Simulation summary

r²SCAN+rVV10 predicts that a free-standing (101) film of 6 cation layers cut from polar orthorhombic (Pca21) Hf0.5Zr0.5O2 (polar axis c, Hf and Zr in alternate planes, 1×2 cell, with 1 × (O²⁻ added on the positive face and O²⁻ taken off on the negative face) per 74 Å² cell) (remark: not checked against measurements; the k-mesh can miss a band edge) has an electron affinity (from the bulk band edge, polarization's positive face) of 2.61 eV and an electron affinity (from the bulk band edge, polarization's negative face) of 2.02 eV.

one-shot HSE06 on r²SCAN+rVV10 orbitals and geometries gives an isolated slab with 8 metal-atom layers built from bulk ferroelectric Pca21 ZrO<sub>2</sub> in the (110) orientation (polar axis c, with 1 × (O replaced by 2 Cl) on each face per 37 Å² cell) (remark: not checked against measurements; the k-mesh can miss a band edge) an electron affinity (from the bulk band edge, mean of both faces) of 3.92 eV.

HSE06 on r²SCAN+rVV10 geometries predicts that an isolated slab of 3 cation layers cleaved from bulk rutile TiO<sub>2</sub> (P42/mnm) along the (110) plane (bare) (remark: not checked against measurements; the k-mesh can miss a band edge) has an electron affinity (from the bulk band edge, mean of both faces) of 5.04 eV.

one-shot HSE06 on r²SCAN+rVV10 orbitals and geometries gives a free-standing HfO<sub>2</sub> slab (parent phase: tetragonal P42/nmc, orientation: (101), cation layers: 5) (indexed on a 3.6 × 3.6 × 5.2 Å cell, with 4 H2O taken up on each face per 45 Å² cell) (remark: not checked against measurements; it may have no barrier to the lower form; some molecules are loosely bound and turn easily; sensitive to the arrangement of H; only metastable; the k-mesh can miss a band edge) an electron affinity (from the bulk band edge, face with the higher vacuum level) of 0.85 eV and an electron affinity (from the bulk band edge, face with the lower vacuum level) of 0.61 eV.

r²SCAN+rVV10 gives a free-standing (01-12) film of 7 cation layers cut from α (corundum, R-3c) Al2O3 (indexed on a 4.8 × 4.8 × 13.0 Å cell, bare) (remark: not checked against measurements; the k-mesh can miss a band edge) an electron affinity (from the bulk band edge, face with the higher vacuum level) of 2.00 eV and an electron affinity (from the bulk band edge, face with the lower vacuum level) of 0.12 eV.

r²SCAN+rVV10 predicts that the 6-cation-layer free-standing (001) slab of α-PbO<sub>2</sub>-structured SnO<sub>2</sub> (Pbcn) (indexed on a 4.7 × 5.7 × 5.2 Å cell, bare) (remark: not checked against measurements; the k-mesh can miss a band edge) has an electron affinity (from the bulk band edge, mean of both faces) of 6.32 eV.

r²SCAN+rVV10 gives an unsupported (0001) nanosheet of 4 cation layers taken from the wurtzite polymorph of AlN (P6_3mc) (2×2 cell, with 3 × (F⁻ added on the positive face and H⁺ added on the negative face) per 33 Å² cell) (remark: not checked against measurements; sensitive to the arrangement of H; the k-mesh can miss a band edge) an electron affinity (from the bulk band edge, polarization's positive face) of 4.46 eV and an electron affinity (from the bulk band edge, polarization's negative face) of -0.41 eV.